DFT results

Crystal	System	Functional	Remark	Solute-induced increase in specific grain boundary resistance [fΩ m²]	AR [fΩ m²]	Mean electron reflectivity [%]	Landauer conductance per unit area [×10¹⁵ S/m²]
Cu-decorated Σ5 (310)[001] symmetric tilt grain boundary in bcc W	solute in place of W, solute density per area 6.3 nm⁻²	PBEsol + SOC + Landauer transport	the same calculation in r2SCAN missed its lab check on pure metals' clean boundaries; the solute changed the boundary's structure; the functionals differ widely on the added resistance; may not be converged	0.070	1.31	51.3	0.3927
interstitial C at the Σ5 (310)[001] symmetric tilt grain boundary in θ-CuAl2	2.2 solute atoms per nm²	LAK + Landauer transport	the same calculation in r2SCAN missed its lab check on pure metals' clean boundaries; may include another fault beside the boundary; may not be converged	0.398	0.922	45.6	0.4939
P at the Σ9 (114)[1-10] symmetric tilt grain boundary in fcc Ir	substituting for Ir, 3.19 solute atoms per nm²	PBEsol + Landauer transport	the same calculation in r2SCAN missed its lab check on pure metals' clean boundaries; a lower structure may exist; may not be converged	0.173	0.716	59.7	0.8333
Ni solute at the fcc Cu Σ3 (111)[1-10] STGB (coherent twin)	solute in place of Cu, solute density per area 1.51 nm⁻²	LAK + Landauer transport	the same calculation in r2SCAN missed its lab check on pure metals' clean boundaries; the solute hardly binds there; the solute's site lies off the boundary plane; may not be converged	0.0393	0.0650	6.76	1.040
Ti at the Σ3 (112)[1-10] symmetric tilt grain boundary in fcc Rh	substituting for Rh, 1.41 solute atoms per nm²	PBEsol + Landauer transport	the same calculation in r2SCAN missed its lab check on pure metals' clean boundaries; may not be converged	0.043	0.429	49.6	1.157
Mg at the Σ13 (431)[-111] symmetric tilt grain boundary in bcc Mo	substituting for Mo, 0.99 solute atoms per nm²	LAK + Landauer transport	the same calculation in r2SCAN missed its lab check on pure metals' clean boundaries; may not be converged	0.017	0.880	50.1	0.5691
H at the Σ3 (111)[1-10] symmetric tilt grain boundary (coherent twin) in fcc Al	interstitial, 7.24 solute atoms per nm²	PBEsol + Landauer transport	the same calculation in r2SCAN missed its lab check on pure metals' clean boundaries; the solute hardly binds there; the solute's site lies off the boundary plane; may not be converged	0.139	0.271	28.5	1.053
Ta on the Al site at the Σ5 (310)[001] symmetric tilt grain boundary of L1_2 Al3Sc	1.89 solutes per nm² of boundary	PBEsol + Landauer transport	the same calculation in r2SCAN missed its lab check on pure metals' clean boundaries; may not be converged	0.050	1.80	51.2	0.2836